DFT results

Calculations on Cr at the Σ5 (210)[001] symmetric tilt grain boundary in fcc Cu (one solute atom per 0.86 nm²) with GGA-PBEsol (remark: only its sign in r2SCAN was checked against measurements) yield a solute-induced change in the work of separation per solute atom in the Rice-Wang model, lowest-energy site on either fracture surface (negative = embrittling) of 0.30 eV.